Computed values

| Compound | Space group | Theory | Result |
|---|---|---|---|
| Fr4RuO4 | I4/m | r²SCAN+rVV10 | electrons per atom (filled shells, Ru 4d) 6.0; band centre from the valence band top (filled shells, Ru 4d) -3.05 eV; electrons per atom (filled shells, O 2p) 5.1; band centre from the valence band top (filled shells, O 2p) -2.61 eV |
| SrNb$_{6}$Sn$_{6}$ | P6/mmm, hexagonal | r2SCAN meta-GGA | nearest neighbours (Nb–Nb) 2.91 Å; nearest neighbours (Nb–Sn) 2.94 Å; nearest neighbours (Sr–Sn) 3.10 Å |
| CrSnSbO$_{6}$ | P4$_{2}$nm, tetragonal | r²SCAN+U | sizes of spin moments (with spin-orbit coupling, Cr) 2.45 μB |
| HgP2 | P-3m1 | r²SCAN+rVV10 | elastic constant (C11) 122 GPa; elastic constant (C12) 20.5 GPa; elastic constant (C13) 10.0 GPa; elastic constant (C33) 36.1 GPa; elastic constant (C44) 2.9 GPa; elastic constant (C14) -3.9 GPa |